Computed values

When Mg5Ag6Zn [Immm] is calculated with DFT-r2SCAN, the energy of formation is -0.18 eV/atom.

We ran DFT-r2SCAN on TaNi2Ir [#123] and found that its nearest neighbours (Ni–Ni) is 2.63 Å and its nearest neighbours (Ta–Ir) is 2.63 Å.